1. NbMoSe4 [No. 187]: DFT (LDA) (remark: doubtful: it includes the strain energy of another functional's geometry) E_form -0.8 eV per atom
2. Ti4PtZn [No. 12], constrained to the Zr4PtZn lattice: DFT (LDA) average distance from each atom to its closest neighbor 2.867 Å, average Ti-site bond length (first coordination sphere) 3.095 Å
3. Mg4GeSiO8 [No. 216]: DFT-r2SCAN electron effective mass m* 0.38 mₑ
4. Cr2Ga [No. 139], constrained to the Cr2Al lattice: DFT-PBEsol (remark: without LO-TO splitting) highest phonon wavenumber at q = 0 (without LO–TO splitting) 369 cm-1